First-principles data

When Sb₂STe₂ (P2/m) (uniaxial strain ∥ [010]: +1%) is calculated with r2SCAN+D3(BJ), the onset energy of strong light absorption (abs. coeff. 10/μm) is 0.945 eV, the optical reflectivity at a wavelength of 589 nm is 62.18 %, the 589 nm refractive index is 5.148, the k (589 nm) is 4.080, the 193 nm refractive index is 0.971 and the k (193 nm) is 1.521.
We ran hybrid DFT (HSE06) on ScBiO4 (Cmmm) (+0.5% biaxial strain in the (010) plane) and found that its onset energy of strong light absorption (abs. coeff. 10/μm) is 3.533 eV, its optical reflectivity at a wavelength of 589 nm is 14.20 %, its 589 nm refractive index is 2.209, its k (589 nm) is 0.005, its 193 nm refractive index is 2.158 and its k (193 nm) is 0.440.
When K₂LiRhF₆ (Fm-3m) is calculated with DFT (PBEsol), the onset energy of strong light absorption (abs. coeff. 10/μm) is 5.252 eV, the optical reflectivity at a wavelength of 589 nm is 7.418 %, the 589 nm refractive index is 1.748, the k (589 nm) is 0.033, the 193 nm refractive index is 2.616 and the k (193 nm) is 0.467.
When LaSO (Cmce) is calculated with hybrid DFT (HSE06), the onset energy of strong light absorption (abs. coeff. 10/μm) is 4.381 eV, the optical reflectivity at a wavelength of 589 nm is 16.09 %, the 589 nm refractive index is 2.340, the k (589 nm) is 0.000, the 193 nm refractive index is 2.438 and the k (193 nm) is 1.047.
We ran DFT (r2SCAN) on NaHg₂InS₄ (Cm) (same cell size and shape as AgHg₂InS₄) and found that its onset energy of strong light absorption (abs. coeff. 10/μm) is 2.392 eV, its optical reflectivity at a wavelength of 589 nm is 21.21 %, its 589 nm refractive index is 2.659, its k (589 nm) is 0.334, its 193 nm refractive index is 2.294 and its k (193 nm) is 1.327.
We ran DFT (PBEsol) on Sn2Ge2SeSTe2 (Pm) and found that its onset energy of strong light absorption (abs. coeff. 10/μm) is 0.746 eV, its optical reflectivity at a wavelength of 589 nm is 69.15 %, its 589 nm refractive index is 4.745, its k (589 nm) is 5.340, its 193 nm refractive index is 1.219 and its k (193 nm) is 2.055.
When beta-GaSe (P63/mmc) (-1% uniaxial strain along [0001]) is calculated with HSE06+D3, the onset energy of strong light absorption (abs. coeff. 10/μm) is 3.615 eV, the optical reflectivity at a wavelength of 589 nm is 22.17 %, the 589 nm refractive index is 2.779, the k (589 nm) is 0.035, the 193 nm refractive index is 2.050 and the k (193 nm) is 2.151. When unstrained GaSe (phase not stated) is measured, the refractive index is 3 (at 514 nm, coarsely rounded value).
When CdGaSiN₃ (Cc) (same cell size and shape as ZnGaSiN₃) is calculated with DFT (PBEsol), the onset energy of strong light absorption (abs. coeff. 10/μm) is 3.993 eV, the optical reflectivity at a wavelength of 589 nm is 17.69 %, the 589 nm refractive index is 2.452, the k (589 nm) is 0.000, the 193 nm refractive index is 2.681 and the k (193 nm) is 1.131.
When akimotoite (MgSiO3) (R-3) (-1.5% biaxial strain in the (11-20) plane) is calculated with TASK, the onset energy of strong light absorption (abs. coeff. 10/μm) is 9.810 eV, the optical reflectivity at a wavelength of 589 nm is 5.438 %, the 589 nm refractive index is 1.608, the k (589 nm) is 0.000, the 193 nm refractive index is 1.697 and the k (193 nm) is 0.000. Measurements on unstrained MgSiO3 (clinoenstatite, P21/c) find a refractive index of 1.66 (at 589 nm).
We ran PBE0 on Yb₄P₂O (I4/mmm) and found that its onset energy of strong light absorption (abs. coeff. 10/μm) is 3.415 eV, its optical reflectivity at a wavelength of 589 nm is 20.75 %, its 589 nm refractive index is 2.673, its k (589 nm) is 0.000, its 193 nm refractive index is 2.166 and its k (193 nm) is 1.799.
We ran hybrid DFT (HSE06) on trirutile ZnTa₂O₆ (+0.5% biaxial strain parallel to (100)) and found that its onset energy of strong light absorption (abs. coeff. 10/μm) is 4.944 eV, its optical reflectivity at a wavelength of 589 nm is 14.31 %, its 589 nm refractive index is 2.217, its k (589 nm) is 0.000, its 193 nm refractive index is 2.573 and its k (193 nm) is 1.399.
We ran DFT (r2SCAN) on CdZnSSe (P6₃mc) (same cell size and shape as MgZnSSe) and found that its onset energy of strong light absorption (abs. coeff. 10/μm) is 3.429 eV, its optical reflectivity at a wavelength of 589 nm is 21.40 %, its 589 nm refractive index is 2.708, its k (589 nm) is 0.179, its 193 nm refractive index is 2.417 and its k (193 nm) is 2.050.
We ran hybrid DFT (HSE06) on TlNbF₈ (Amm2) and found that its onset energy of strong light absorption (abs. coeff. 10/μm) is 5.673 eV, its optical reflectivity at a wavelength of 589 nm is 5.364 %, its 589 nm refractive index is 1.603, its k (589 nm) is 0.000 and its 193 nm refractive index is 1.874.
When KBaP (F-43m) is calculated with SCAN+rVV10, the onset energy of strong light absorption (abs. coeff. 10/μm) is 2.269 eV, the optical reflectivity at a wavelength of 589 nm is 26.64 %, the 589 nm refractive index is 3.104, the k (589 nm) is 0.288, the 193 nm refractive index is 1.408 and the k (193 nm) is 0.947.
We ran DFT (PBEsol) on CsMgZn3As3 (Pmm2) (on the lattice of CsCdZn3As3) and found that its onset energy of strong light absorption (abs. coeff. 10/μm) is 1.876 eV, its optical reflectivity at a wavelength of 589 nm is 41.34 %, its 589 nm refractive index is 4.438, its k (589 nm) is 0.828, its 193 nm refractive index is 0.896 and its k (193 nm) is 1.959.
We ran DFT (r2SCAN) on AlHf₂NbO₈ (I-4m2) (-2.4% biaxial strain parallel to (001)) and found that its onset energy of strong light absorption (abs. coeff. 10/μm) is 4.377 eV, its optical reflectivity at a wavelength of 589 nm is 13.53 %, its 589 nm refractive index is 2.164, its k (589 nm) is 0.000, its 193 nm refractive index is 2.630 and its k (193 nm) is 0.727.
We ran SOGGA11 on Sc₂InGa₂N₅ (I4mm) and found that its onset energy of strong light absorption (abs. coeff. 10/μm) is 3.091 eV, its optical reflectivity at a wavelength of 589 nm is 26.95 %, its 589 nm refractive index is 3.138, its k (589 nm) is 0.241, its 193 nm refractive index is 2.266 and its k (193 nm) is 2.043.
We ran hybrid DFT (HSE06) on Ag2AsOF5 (Imm2) and found that its onset energy of strong light absorption (abs. coeff. 10/μm) is 7.045 eV, its optical reflectivity at a wavelength of 589 nm is 3.336 %, its 589 nm refractive index is 1.447, its k (589 nm) is 0.000, its 193 nm refractive index is 1.558 and its k (193 nm) is 0.078.
When YSc₃AlN₅ (Imm2) is calculated with GW (G0W0 from HSE06), the onset energy of strong light absorption (abs. coeff. 10/μm) is 2.590 eV, the optical reflectivity at a wavelength of 589 nm is 25.78 %, the 589 nm refractive index is 3.052, the k (589 nm) is 0.177, the 193 nm refractive index is 2.650 and the k (193 nm) is 1.359.
When ZnCu2SiTe3S (Pc) is calculated with DFT (PBEsol), the onset energy of strong light absorption (abs. coeff. 10/μm) is 1.914 eV, the optical reflectivity at a wavelength of 589 nm is 37.09 %, the 589 nm refractive index is 3.971, the k (589 nm) is 0.733, the 193 nm refractive index is 1.558 and the k (193 nm) is 2.195.
We ran GW (G0W0 from HSE06) on LiNCO (Pm) and found that its onset energy of strong light absorption (abs. coeff. 10/μm) is 8.276 eV, its optical reflectivity at a wavelength of 589 nm is 6.570 %, its 589 nm refractive index is 1.689, its k (589 nm) is 0.000, its 193 nm refractive index is 1.929 and its k (193 nm) is 0.000.
We ran AK13 on KNbO₃ (Pm-3m) (uniaxial strain ∥ [001]: +3%) and found that its onset energy of strong light absorption (abs. coeff. 10/μm) is 2.658 eV, its optical reflectivity at a wavelength of 589 nm is 20.90 %, its 589 nm refractive index is 2.684, its k (589 nm) is 0.000, its 193 nm refractive index is 1.606 and its k (193 nm) is 0.760. As measured, unstrained KNbO3 (Amm2) has a refractive index of 2.3.
When Y₂ScAlN₄ (I-4m2) is calculated with hybrid DFT (HSE06), the onset energy of strong light absorption (abs. coeff. 10/μm) is 2.324 eV, the optical reflectivity at a wavelength of 589 nm is 27.13 %, the 589 nm refractive index is 3.160, the k (589 nm) is 0.203, the 193 nm refractive index is 2.588 and the k (193 nm) is 1.302.
We ran GW (G0W0 from r2SCAN) on Zn₅OTe₄ (I-4) and found that its onset energy of strong light absorption (abs. coeff. 10/μm) is 2.701 eV, its optical reflectivity at a wavelength of 589 nm is 26.06 %, its 589 nm refractive index is 3.075, its k (589 nm) is 0.167, its 193 nm refractive index is 1.969 and its k (193 nm) is 2.336.